DFT results

[DFT-HSE06] a Si dangling bond (backed by three O) near the interface of SiO2 on Si(001) under 1.5% biaxial tension, 3.6 Å into the amorphous SiO2 from interface 2 (remark: one site in one model; one charge is only metastable; this method missed its lab check): Et − Ev (0/-1), a-SiO2 = 5.79 eV, energy from the 0/-1 transition level up to the amorphous SiO2 CBM = 1.68 eV